First-principles data

formula & system & method & remark & ¹⁷O quadrupolar coupling constant C_Q [MHz] \\
\hline
amorphous InGaZnO4 (cooled at 3 K/ps) & O atom (bonded to 2 In and 1 Ga at 1.86 to 2.08 Å), defect-free, quenched sample 7 & r²SCAN with semicore states & such values missed their lab check; a learned potential made the glass & 4.73 \\